1. monoclinic Ga₄AsSb₃(010) slab in Cm, #8, d_slab = 6.4 Å: PBEsol electron affinity (EA) 4.6 eV
2. VSnH in P-6m2, (11-20) surface, 6.5 Å film: PBEsol vacuum work function 4.2 eV
3. wurtzite MgTe in P63mc, S substituting for Te, 1 in 18: PBEsol calculated widest band gap in the vicinity of the Fermi level 2.266 eV, calculated electronic gap between occupied and empty levels 2.266 eV; vs measured: undoped MgTe (β, wurtzite, P63mc): band gap 3.49 eV (direct)
4. CsCl-type AgMg: PBEsol mean density of states in a window of roughly ±0.4 eV centred on EF 0.298 states/eV per atom